DFT results

yttrium hafnium phosphide YHfP2 (R-3m), (11-20) surface, 5.7 Å slab
functional: HISS+SOC
work function Φ: 3.8 eV

(001)-oriented La3PSe2 surface (Immm), 12.8 Å slab
functional: LDA
work function Φ: 2.8 eV

ordered Zr0.5Ti0.5Pd, slab cut parallel to the (110) plane, ≈13-Å-thick layer with the outermost Pd substituted by Pt, indices in the ordered crystal's lattice basis
functional: PBEsol
work function Φ: 3.9 eV

gold tin antimonide AuSnSb2 (I-42d), (110) surface, 4.5 Å slab
functional: r²SCAN+D3(BJ)
work function Φ: 4.8 eV

Fe2Co3Ni2 intermetallic (R3m), (11-20) surface, 6.2 Å slab
functional: PBEsol
work function Φ: 4.5 eV

Rh5In6 intermetallic (Immm), (001) surface, 13.6 Å slab
functional: PBEsol
work function Φ: 4.6 eV

La2Rh2In3 intermetallic (C2/m), (100) surface, 9.4 Å slab
functional: N12
work function Φ: 2.9 eV

HfCoAl2 intermetallic (Cmcm), (001) surface, 6.6 Å slab
functional: LDA
work function Φ: 4.1 eV

CrRh3 (P-6m2), (11-20) surface, 4.0 Å film
functional: r2SCAN
work function Φ: 4.4 eV

PtPd8As2 (C2/m), (110) surface, 11.5 Å film
functional: PBEsol
work function Φ: 4.8 eV

TiTa2Mo intermetallic (Immm), (010) surface, 4.6 Å slab
functional: r2SCAN
work function Φ: 4.6 eV

(11-20)-oriented AlB2-type MoB2 surface, 6.0 Å slab
functional: r²SCAN+rVV10
work function Φ: 5.4 eV